DFT results

compound & symmetry & functional & hole effective mass m$_h$* harmonically averaged over directions [m_0] & polycrystalline shear modulus in the Voigt-Reuss-Hill approximation [GPa] & VRH-averaged elastic modulus E [GPa] & Voigt-Reuss-Hill Poisson ratio ν$_{VRH}$ & speed of sound (longitudinal, polycrystalline) [km/s] & S-wave velocity of the polycrystalline material [km/s] \\
\hline
Ba$_6$SSe$_3$Te$_2$ & C2/m & PBEsol & 0.440 & 21.16 & 53.44 & 0.263 & 3.598 & 2.042 \\